| Formula | Symmetry | Functional | Shear elastic modulus [GPa] | Elastic modulus (E) [GPa] | Poisson's ratio ν | Density [g/cm³] | Bulk modulus [GPa] | Elastic anisotropy (universal index) |
|---|---|---|---|---|---|---|---|---|
| Dy2OS2 | P21/c | r²SCAN | 47.8 | 124 | 0.29 | 7.01 | 98.7 | 0.23 |
| CoCuZnGa | P4mm | r²SCAN | 56.9 | 151 | 0.32 | 8.70 | 143 | 2.6 |